When P substituting for O in Ca3BSbO3 [P63/mmc] (1 in 18) is calculated with DFT (PBEsol), the total magnetic moment per cell is 0.959 μB and the maximum site-projected spin moment is 0.120 μB. We ran AK13 on a neutral O monovacancy (v_O) (next to 2 Sb and 1 V) in tetragonal SbVO₄ [I4₁md] (simulation box of 24 atoms) and found that its total magnetic moment per cell is 6 μB and its maximum site-projected spin moment is 1.907 μB.